| Formula | Symmetry | Theory | Result | lab value |
|---|---|---|---|---|
| defect chalcopyrite HgAl2Se4 | I-4 | r²SCAN with spin-orbit coupling | conduction-band-edge spin splitting calculated with r²SCAN 0.000 meV; r²SCAN spin-splitting energy ΔE at the VBM 1 meV; r²SCAN valence-band split-off gap Δ$_{so}$ 0.354 eV; linear spin-splitting coefficient at the conduction band minimum (r2SCAN) 0.04 eV Å; linear spin-splitting coefficient at the valence band maximum (r2SCAN) 0.09 eV Å | - |
| B2 table salt | Pm$\bar{3}$m | DFT-r2SCAN | electronic part of the relative permittivity (ε$_{el}$) 2.60 | NaCl (Fm-3m): electronic permittivity = 2.2 |